* gas-phase dissociation Mo(iPr)Cl5⁺ (rearranged) → MoCl5⁺ + iPr: ωB97M-V//ωB97X-D3(BJ) (remark: not checked against measurements; far from the other functionals) dissociation energy at 0 K 3.35 eV